[DFT (r2SCAN)] NaTl (P63/mmc, no. 194): occupation n_6s per Tl atom = 1.4, Tl 6s-band center vs. E_F (occupied states) = -6.84 eV, occupation n_6p per Tl atom = 2.3, Tl 6p-band center vs. E_F (occupied states) = -2.30 eV
[r2SCAN+U+rVV10] CoSeO4·5H2O (P-1, no. 2): occupation n_3d per Co atom = 7.2, cobalt 3d band centre (filled states only, valence band top at zero) = -2.06 eV, occupation n_1s per H atom = 0.4, hydrogen 1s band centre (filled states only, valence band top at zero) = -7.58 eV, occupation n_4p per Se atom = 1.4, selenium 4p band centre (filled states only, valence band top at zero) = -6.27 eV
[r2SCAN+U] CaNi2O3(O2) (Pmmn, no. 59): occupation n_3d per Ni atom = 8.0, nickel 3d band centre (filled states only, valence band top at zero) = -3.70 eV, occupation n_2p per O atom = 4.9, oxygen 2p band centre (filled states only, valence band top at zero) = -3.44 eV
[DFT (r2SCAN)] Li3Mn2TiSe6 (C2/m): occupation n_3d per Mn atom = 5.3, Mn 3d-band center vs. E_F (occupied states) = -3.29 eV, occupation n_3d per Ti atom = 2.6, Ti 3d-band center vs. E_F (occupied states) = -3.04 eV, occupation n_4p per Se atom = 4.9, Se 4p-band center vs. E_F (occupied states) = -2.96 eV
[DFT (r2SCAN)] La6CuGa5 (Cmmm, no. 65): occupation n_5d per La atom = 2.2, La 5d-band center vs. E_F (occupied states) = -1.86 eV, occupation n_4f per La atom = 0.2, La 4f-band center vs. E_F (occupied states) = -1.01 eV, occupation n_3d per Cu atom = 9.7, Cu 3d-band center vs. E_F (occupied states) = -2.68 eV
[DFT (r2SCAN)] BaPt2Ga (Pmmn, no. 59): occupation n_5p per Ba atom = 6.0, Ba 5p-band center vs. E_F (occupied states) = -13.59 eV, occupation n_5d per Pt atom = 9.2, Pt 5d-band center vs. E_F (occupied states) = -3.07 eV, occupation n_4s per Ga atom = 1.3, Ga 4s-band center vs. E_F (occupied states) = -6.96 eV
[r2SCAN+U] RbSrMoF6 (Imma): occupation n_4p per Rb atom = 6.0, rubidium 4p band centre (filled states only, valence band top at zero) = -9.41 eV, occupation n_4d per Mo atom = 3.9, molybdenum 4d band centre (filled states only, valence band top at zero) = -2.68 eV, occupation n_2p per F atom = 5.7, fluorine 2p band centre (filled states only, valence band top at zero) = -4.06 eV
[DFT (r2SCAN)] Mg5InGa (C2/c, no. 15): occupation n_5s per In atom = 1.6, In 5s-band center vs. E_F (occupied states) = -5.76 eV, occupation n_5p per In atom = 3.5, In 5p-band center vs. E_F (occupied states) = -2.59 eV, occupation n_4s per Ga atom = 1.7, Ga 4s-band center vs. E_F (occupied states) = -6.23 eV
[DFT (r2SCAN)] VCr2Ir5 (Immm, no. 71): occupation n_3d per V atom = 3.8, V 3d-band center vs. E_F (occupied states) = -2.40 eV, occupation n_3d per Cr atom = 5.0, Cr 3d-band center vs. E_F (occupied states) = -2.24 eV, occupation n_5d per Ir atom = 7.9, Ir 5d-band center vs. E_F (occupied states) = -3.57 eV
[DFT (r2SCAN)] Cr2Rh8Pt (C2/m, no. 12): occupation n_3d per Cr atom = 4.9, Cr 3d-band center vs. E_F (occupied states) = -2.20 eV, occupation n_4d per Rh atom = 8.2, Rh 4d-band center vs. E_F (occupied states) = -3.00 eV, occupation n_5d per Pt atom = 8.8, Pt 5d-band center vs. E_F (occupied states) = -3.85 eV
[r2SCAN+rVV10] Rb2NaUSe4 (P2/m): occupation n_4p per Rb atom = 6.0, rubidium 4p band centre (filled states only, valence band top at zero) = -10.63 eV, occupation n_6d per U atom = 2.6, occupation n_5f per U atom = 2.8, uranium 5f band centre (filled states only, valence band top at zero) = -0.67 eV, occupation n_4p per Se atom = 4.7
[DFT (r2SCAN)] alpha-V4As3: occupation n_3d per V atom = 4.0, V 3d-band center vs. E_F (occupied states) = -1.98 eV, occupation n_4s per As atom = 1.6, As 4s-band center vs. E_F (occupied states) = -11.94 eV, occupation n_4p per As atom = 3.8, As 4p-band center vs. E_F (occupied states) = -4.11 eV
[r2SCAN+rVV10] Cs2KScBi2 (Ibam, no. 72): occupation n_6s per Bi atom = 1.8, bismuth 6s band centre (filled states only, valence band top at zero) = -9.65 eV, occupation n_6p per Bi atom = 4.5, bismuth 6p band centre (filled states only, valence band top at zero) = -1.03 eV
[DFT (r2SCAN)] Rh3SnB (P4/mbm, no. 127): occupation n_4d per Rh atom = 8.3, Rh 4d-band center vs. E_F (occupied states) = -2.77 eV, occupation n_5s per Sn atom = 1.3, Sn 5s-band center vs. E_F (occupied states) = -8.46 eV, occupation n_5p per Sn atom = 2.4, Sn 5p-band center vs. E_F (occupied states) = -4.17 eV
[DFT (r2SCAN)] YAm5N6 (C2/m, no. 12): occupation n_4d per Y atom = 1.4, Y 4d-band center vs. E_F (occupied states) = -2.56 eV, occupation n_6d per Am atom = 1.4, Am 6d-band center vs. E_F (occupied states) = -2.68 eV, occupation n_5f per Am atom = 6.3, Am 5f-band center vs. E_F (occupied states) = -0.74 eV
[r2SCAN+U] Mn5Ti(PO4)6 (P1, no. 1): occupation n_3d per Mn atom = 4.9, manganese 3d band centre (filled states only, valence band top at zero) = -3.38 eV, occupation n_3d per Ti atom = 1.9, titanium 3d band centre (filled states only, valence band top at zero) = -4.93 eV, occupation n_3p per P atom = 1.0, phosphorus 3p band centre (filled states only, valence band top at zero) = -5.98 eV
[DFT (r2SCAN)] NbBe3 (R-3m, no. 166): occupation n_4d per Nb atom = 4.0, Nb 4d-band center vs. E_F (occupied states) = -1.82 eV
[DFT (r2SCAN)] V3RuRh6 (P21/m, no. 11): occupation n_3d per V atom = 3.8, V 3d-band center vs. E_F (occupied states) = -2.12 eV, occupation n_4d per Ru atom = 7.2, Ru 4d-band center vs. E_F (occupied states) = -3.13 eV, occupation n_4d per Rh atom = 8.2, Rh 4d-band center vs. E_F (occupied states) = -3.24 eV
[r2SCAN+U] NaPu2F7 (R-3m, no. 166): occupation n_6d per Pu atom = 0.9, plutonium 6d band centre (filled states only, valence band top at zero) = -6.15 eV, occupation n_5f per Pu atom = 5.2, plutonium 5f band centre (filled states only, valence band top at zero) = -0.48 eV, occupation n_2p per F atom = 5.5, fluorine 2p band centre (filled states only, valence band top at zero) = -5.31 eV
[DFT (r2SCAN)] CaGaF5 (P212121): occupation n_4s per Ga atom = 0.4, gallium 4s band centre (filled states only, valence band top at zero) = -4.89 eV, occupation n_4p per Ga atom = 0.5, gallium 4p band centre (filled states only, valence band top at zero) = -2.88 eV, occupation n_2p per F atom = 5.7, fluorine 2p band centre (filled states only, valence band top at zero) = -1.42 eV
[DFT (r2SCAN)] Sc8Co2Sn (C2/m, no. 12): occupation n_3d per Sc atom = 1.9, Sc 3d-band center vs. E_F (occupied states) = -1.41 eV, occupation n_3d per Co atom = 7.9, Co 3d-band center vs. E_F (occupied states) = -1.97 eV, occupation n_5s per Sn atom = 1.4, Sn 5s-band center vs. E_F (occupied states) = -7.88 eV
[DFT (r2SCAN)] Hf2MoAl (P4/mmm): occupation n_5d per Hf atom = 3.0, Hf 5d-band center vs. E_F (occupied states) = -1.81 eV, occupation n_4d per Mo atom = 5.4, Mo 4d-band center vs. E_F (occupied states) = -1.42 eV, occupation n_3p per Al atom = 2.4, Al 3p-band center vs. E_F (occupied states) = -2.39 eV
[r2SCAN+rVV10] C30H18F12N6P2RhS6 (C2/m, no. 12): occupation n_4d per Rh atom = 7.7, rhodium 4d band centre (filled states only, valence band top at zero) = -2.83 eV, occupation n_2p per C atom = 2.4, carbon 2p band centre (filled states only, valence band top at zero) = -6.44 eV, occupation n_3p per P atom = 0.8, phosphorus 3p band centre (filled states only, valence band top at zero) = -9.62 eV
[DFT (r2SCAN)] TiFeNiPt (Pmmm, no. 47): occupation n_5d per Pt atom = 8.9, Pt 5d-band center vs. E_F (occupied states) = -4.55 eV